First-principles data

Ag grain-boundary self-diffusion along the Σ9(221)[1-10] symmetric tilt boundary of fcc Ag by DFT-r2SCAN (remark: this method missed its lab check) -> energy barrier for silver-vacancy migration parallel to [1-10] 0.18 eV, energy barrier for silver-vacancy migration parallel to [11-4] 0.18 eV, Ag SIA migration energy along [1-10] 0.31 eV